Calculated properties

At the DFT-r2SCAN level, Co₃Pt [P2/m] shows a largest site-resolved magnetic moment of 2.05 Bohr magnetons, a volume magnetization μ_0M of 1.45 T and an abs((N_↑ − N_↓)/(N_↑ + N_↓)) at E_F of 61 %. Measurements on Co3Pt (phase not stated) find a saturation magnetisation of 1.382 T (chemically ordered).
According to DFT-r2SCAN, Ba₃Ta₅ReO₉(PO₄)₆ [P1] (remark: the magnetic order is undecided) has a largest site-resolved magnetic moment of 0.77 Bohr magnetons, a volume magnetization μ_0M of 0.04 T and an energy gain of the FM state over the most stable alternative spin configuration of 0.0 meV per magnetic atom.
According to r2SCAN+D4, Lu₂YC [R3̄m] (remark: the magnetic order is undecided) has a largest site-resolved magnetic moment of 0.42 Bohr magnetons, a volume magnetization μ_0M of 0.09 T, an abs((N_↑ − N_↓)/(N_↑ + N_↓)) at E_F of 10 % and an energy gain of the FM state over the most stable alternative spin configuration of 0.0 meV per magnetic atom.
According to DFT-r2SCAN, Co15IrPt56 [P-31m] has a largest site-resolved magnetic moment of 2.32 Bohr magnetons, a volume magnetization μ_0M of 0.54 T, an abs((N_↑ − N_↓)/(N_↑ + N_↓)) at E_F of 9 % and an energy gain of the FM state over the most stable alternative spin configuration of 9 meV per magnetic atom.